Simulation summary

At the r²SCAN+U level, FeCo2NaF8 (Cmmm, orthorhombic) shows an electron density of states mass of 25 m_e, an effective density of conduction states at 300 K of 3.1e+21 per cm³, a distance to the next conduction band of its spin of 0.00 eV, a hole mass of 42 m_e, a hole density of states mass of 22 m_e and an effective density of valence states at 300 K of 2.5e+21 per cm³.
According to r²SCAN+U, lanthanum chromium oxide (Pm-3m) has an electron density of states mass of 0.99 m_e, an effective density of conduction states at 300 K of 2.5e+19 per cm³, a distance to the next conduction band of its spin of 0.00 eV, a hole mass of 3.2 m_e, a hole density of states mass of 14 m_e and an effective density of valence states at 300 K of 1.3e+21 per cm³.
At the r2SCAN level, Gd$_{2}$O$_{2}$(SeO$_{4}$) (I-42m) shows an electron density of states mass of 0.73 m_e, an effective density of conduction states at 300 K of 1.6e+19 per cm³, a distance to the next conduction band of its spin of 0.47 eV, a hole mass of 2.4 m_e, a hole density of states mass of 9.7 m_e and an effective density of valence states at 300 K of 7.5e+20 per cm³.
According to r²SCAN+U, strontium cadmium cobalt fluoride (SrCdCoF$_{6}$) (P-31c) has an electron density of states mass of 0.38 m_e, an effective density of conduction states at 300 K of 5.8e+18 per cm³, a distance to the next conduction band of its spin of 0.53 eV, a distance to the conduction bottom of the other spin of 0.07 eV, a hole density of states mass of 30 m_e and an effective density of valence states at 300 K of 4e+21 per cm³.